Computed values

vdW-DF-cx gives ordered AlP₀.₅As₀.₅ (Pmn2₁, orthorhombic) ([010] axis strained uniaxially by -1.2%) a m_e* of 0.33 m₀.